First-principles data

ordered InP0.8Sb0.2 (Cm), (010) slab, thickness t = 4.2 Å
functional: HSE06
E_vac − E_CBM: 3.32 eV

Mn2 S6 Ti1 (C2/m), 2D sheet, 2-layer-thick film
functional: r2SCAN+rVV10
E_vac − E_CBM: 5.69 eV

Cl1 Na1 O2 (C2/c), (100) slab, thickness t = 11.6 Å
functional: HSE12
E_vac − E_CBM: 1.35 eV

BeCN2, (100) film, about 9 Å thick (on the ordered crystal's own axes), with Ge for the outermost C
functional: WC
E_vac − E_CBM: 4.14 eV

Ag2 Ge1 Hg1 S3 Se1 (Cm), (010) slab, thickness t = 11.9 Å
functional: HISS+SOC
E_vac − E_CBM: 4.70 eV

ordered Hf0.75Ti0.25S0.5Se1.5 (C2/m), 2D sheet, 2-layer-thick film
functional: LDA
E_vac − E_CBM: 5.52 eV

Ge2 N4 Si1 (P2_1/m), (010) slab, thickness t = 4.5 Å
functional: HSE06@PBE
E_vac − E_CBM: 5.09 eV

Ga4TeSeS2, sheet
functional: PBEsol
remark: doubtful
E_vac − E_CBM: 3.81 eV

Mg1 Pb4 S2 Se3 (R3m), (11-20) slab, thickness t = 8.3 Å
functional: LDA
remark: doubtful: the cells may differ in a second way, such as a distortion that only some of them made, so their differences needn't come from the stated change
E_vac − E_CBM: 3.60 eV

FrNa2Bi (Pmmn), (100) surface, 8.2 Å film
functional: r²SCAN
E_vac − E_CBM: 2.98 eV

Se1 Te1 (P2_12_12_1), (001) slab, thickness t = 16.8 Å
functional: r²SCAN
E_vac − E_CBM: 4.14 eV

Ba1 Ca1 Ge1 (Pnma), (100) slab, thickness t = 4.2 Å
functional: r²SCAN
E_vac − E_CBM: 1.91 eV

MgAuP (P3m1), (11-20) surface, 10.3 Å film
functional: HSE06
remark: doubtful: this k-mesh is coarse for a metal
E_vac − E_CBM: 4.57 eV

CsRbBi2S4 (C2), (100) surface, 15.7 Å film
functional: mBEEF
E_vac − E_CBM: 2.76 eV

Ge2O3 (R-3), sheet, 2 layers
functional: rev-vdW-DF2
E_vac − E_CBM: 2.62 eV

trirutile-type nickel(II) antimonate, (100) slab, thickness t = 4.7 Å
functional: PBEsol
E_vac − E_CBM: 6.35 eV

CaAg2ZnF8 (C2/m), (010) surface, 6.9 Å film
functional: LDA
E_vac − E_CBM: 7.98 eV

Cd5SeTe4 (Imm2), (100) surface, 9.1 Å film
functional: HSE06
E_vac − E_CBM: 3.70 eV

Ba2Zn2O2SeTe (P3m1), (11-20) surface, 6.3 Å film
functional: PBEsol
E_vac − E_CBM: 2.21 eV

SrPo (Fm-3m), (110) surface, 11.9 Å film
functional: rev-vdW-DF2
E_vac − E_CBM: 3.27 eV

Zr3N4 (R-3m), (11-20) surface, 8.5 Å film
functional: HLE16
E_vac − E_CBM: 2.81 eV

Au1 Ca1 Sc1 Te3 (P2_1/m), (001) slab, thickness t = 9.6 Å
functional: r²SCAN
E_vac − E_CBM: 4.18 eV

Hf1 Se4 Sn1 (P2_1/m), 2D sheet, 2-layer-thick film
functional: r2SCAN+D3(BJ)
E_vac − E_CBM: 5.21 eV

As1 Ga5 N2 P2 (Imm2), (100) slab, thickness t = 7.3 Å
functional: PBEsol
E_vac − E_CBM: 4.27 eV